Calculations on the reaction Si-H + HF → Si-F + H2 of one molecule with one Si-H bond in amorphous Si₃₆N₂₂C₂₈H₅₄ (SiCN:H, [H] = 39 at.%) (at one 1.5 Å bond picked for a low transition state, with the attacked Si bonded to 1 H, 2 N and 1 C, and the leaving H to 1 Si, with the molecule beside it, before it reacts) with r2SCAN+rVV10 (remark: the glass is a bond-switching model) yield a Bader charge of the attacked Si of 2.94 e, a Bader charge of the leaving H of -0.69 e, a Bader charge of the molecule's F of -0.78 e and a Bader charge of the transferred H of 0.69 e.